Calculations on a surface Ta atom (bonded to H and 3 N, and to C and Si of the adsorbate; 0.1 Å above the adsorbate-free surface's top heavy atom) beside reacted SiMe2(NMe2)2 (split into C4H12NSi (on Ta) and C2H6N (on Ta)) on bare θ-TaN(0001), ending in Ta (coverage = 1.12/nm2) with RPBE ΔSCF on r2SCAN+rVV10 geometries (remark: its lab check passed, but had no case like this; the surface is metastable, as it has a lower form; its calibration, in a metal, may not carry over; other products may be lower) yield a binding energy of the Ta 4f7/2 photoemission line (zero at the Fermi level, calibrated using one measured line) of 22.68 eV.
With harmonic transition-state theory on rev-vdW-DF2, we obtain for the reaction Zr(CH3O)(MeCp)* → Zr(MeCp)* + CH3O* on Al-terminated D023-ZrAl3(110) (remark: this method missed its lab check on barriers) a 200 °C forward rate constant, log10(k/s⁻¹) of 4.3, a 300 °C forward rate constant, log10(k/s⁻¹) of 5.8, a 400 °C forward rate constant, log10(k/s⁻¹) of 6.9 and a log10(k_rev/s⁻¹) at 300 °C, per site at unit coverages of 4.5.
Calculations on an O atom (bonded to 2 Ga and 1 Zn; 3.05 Å from the defect) at an O vacancy holding one H (charge -1; as H on metal; the missing O was bonded to 1 In, 1 Ga and 2 Zn; nearest metals Zn at 1.9 Å, Zn at 2.0 Å, Ga at 2.0 Å, In at 2.2 Å and Zn at 2.8 Å) in a-InGaZnO (In:Ga:Zn = 1:3:6) with HSE06 on r2SCAN geometries (remark: such values missed their lab check; a learned potential made the glass; it may ionize in a larger cell; metals trap two of the electrons, and in HSE06 such forms are almost never as stable as charge +1) yield a ¹⁷O quadrupole coupling constant (C_Q) of 5.53 MHz.
Calculations on the iron-indium pair (Fe_i–In_Si) in Si (silicon) (lowest-energy structure taken separately for each charge) with DFT (r2SCAN) yield a lowest principal value of the elastic dipole tensor for q = +1, EF = E_VBM (positive = expansive) of 6.5 eV, a middle of the three eigenvalues of the elastic dipole P, charge state q = +1, Fermi level pinned at the VBM, P > 0 for expansion of 10.6 eV and a largest eigenvalue of the defect force-dipole tensor at charge +1, with the Fermi level at the valence band edge (positive when the defect expands the lattice) of 11.9 eV.
With DFT (r2SCAN), we obtain for interstitial P in zinc-blende GeSi (F-43m) (ordered model, charge -1) a P self-force constant along the softest principal axis of 3.4 eV/Å², an on-site force constant of P along the intermediate principal axis of 8.8 eV/Å² and a largest eigenvalue of the on-site force-constant matrix of P of 19.8 eV/Å².
With LAK with a full core hole on r2SCAN geometries, we obtain for an O atom (neighbours Zn at 1.95 Å (which has 4 O), In at 2.14 Å (6 O), In at 2.15 Å (5 O), In at 2.47 Å (6 O)) in amorphous indium zinc oxide with an atomic In:Zn ratio of 5:1 (sample 1, generated by quenching, no defect introduced, smeared by 1 eV, energy axis anchored to the peak position measured for ZnO) (remark: such values missed their lab check; a learned potential made the glass) an onset energy of the oxygen K-edge NEXAFS spectrum at the 0.25 Mb level of 531.37 eV, an O K-edge XAS centroid (528–548 eV) of 538.47 eV, a 1st peak energy in O K-XANES (of 3 peaks) of 533.4 eV, an E_peak (O K-edge XAS, 2nd of 3 peaks) of 540.4 eV and a photon energy at the 3rd of 3 O K-edge absorption maxima of 546.6 eV.
With r2SCAN with semicore states, we obtain for the 96 O atoms in amorphous Ga-Zn oxide (Ga:Zn = 2:1) (defect-free, quenched sample 5) (remark: such values missed their lab check; a learned potential made the glass) a mean absolute C_Q(¹⁷O) (all sites) of 4.63 MHz, a mean absolute value of C_Q (e²qQ/h) for ¹⁷O at the 76 sites bound to 3 metal centres of 5.07 MHz and a mean absolute value of C_Q (e²qQ/h) for ¹⁷O at the 20 sites bound to 4 metal centres of 2.95 MHz.
With transition-state theory on PBEsol with r2SCAN+rVV10's prefactor, we obtain for a single W adatom at a B step (with a triangular microfacet) of Mg(0001) (remark: the same calculation in r2SCAN+rVV10 missed its lab check on barriers; the adatom is metastable, as it's lower once it enters or rearranges the surface; functionals disagree on its spin) a per-path rate constant for interlayer hopping down the step at 25 °C of 10 s⁻¹, a per-path rate constant for interlayer hopping down the step at 100 °C of 1800 s⁻¹, a per-path rate constant for interlayer hopping down the step at 250 °C of 620000 s⁻¹ and a per-path rate constant for interlayer hopping down the step at 400 °C of 1.6e+07 s⁻¹.
With r2SCAN+rVV10 on rev-vdW-DF2 geometries, we obtain for an ordered monolayer of the amine C10H6F17N (R-NH2 → RNH2*, R = 1H,1H,2H,2H-perfluorodecyl) on bare Ag(111) (2.78 molecules per nm², 1 per cell) (remark: not checked against measurements) a grafting energy per molecule from the vapour onto the ungrafted surface (favourable when negative) of -1.56 eV and a work function of the bare surface of 4.53 eV.
Calculations on the zirconium-boron pair (Zr_Al–B_Al) in AlN (aluminum nitride) (lowest-energy structure taken separately for each charge) with DFT (r2SCAN) (remark: not checked against measurements) yield a relaxation volume for q = +1, EF at the VBM of -1.6 Å³, a V_rel (q = +1, EF = CBM) of 5.1 Å³, a change in formation energy per unit tensile biaxial strain in the (001) plane for charge state +1 with the Fermi level at the valence band maximum of 76 meV/%, a strain derivative of the defect formation energy for uniaxial stress along [100] (tensile strain positive), charge state +1, EF at the VBM, minimum over defect orientations of 14 meV/% and a maximum strain derivative of the defect formation energy over orientations, uniaxial tension along [100], charge state +1, Fermi level at the VBM of 34 meV/%.
Calculations on a Ga atom (neighbours O at 1.85, 1.87 and 1.91 Å; H at 1.55 Å; nearest metal Ga at 3.09 Å; 1.55 Å from the defect) at interstitial H (charge -1; as H on metal; nearest metals Ga at 1.6 Å, Ga at 2.5 Å, Zn at 2.7 Å, Ga at 2.8 Å and Zn at 3.0 Å) in amorphous gallium zinc oxide with an atomic Ga:Zn ratio of 1:1 with DFT (r2SCAN) (remark: not checked against measurements; a learned potential made the glass; usually not the lowest form at this charge; includes a lasting rearrangement of the glass; without the cell's charged background, about 0.2 eV higher per unit of positive charge; with the core hole its sign may differ) yield an initial-state Ga 1s core-level shift (CLS) from the mean Ga binding energy in the defect-free film of -0.09 eV and an initial-state ΔBE(Ga 1s) vs. the same atom without the defect of -0.17 eV.
With DD-PBE0 on HSE06 geometries, we obtain for the nitrogen-lanthanum pair (N_O–La_Hf) in HfZrO4 (HZO) (Pc) (polar orthorhombic phase, alternating Hf/Zr (001) layers, charge state +1, S = 1/2, O site coordinated by 2 Hf and 2 Zr (average distance 2.19 Å), approximately C1 symmetry) (remark: this charge is never the stable one) a net unpaired spin on all hafnium atoms combined of 0.00 electrons, a net unpaired spin on all lanthanum atoms combined of 0.00 electrons, a net unpaired spin on all nitrogen atoms combined of 0.66 electrons, a net unpaired spin on all oxygen atoms combined of 0.34 electrons and a net unpaired spin on all zirconium atoms combined of 0.00 electrons.